Computed values

HSE06 gives Al substituting for Cd (site 1 of 3) in Cd4S3Se (Pmn21) (1 in 16) a calculated largest gap near E$_F$ of 1.950 eV and a calculated energy separation between the highest filled and lowest empty states of 0.000 eV.

r²SCAN predicts that the (010) surface of Ba6O5F (C2/m) (5.8 Å film) has a work function of 1.94 eV.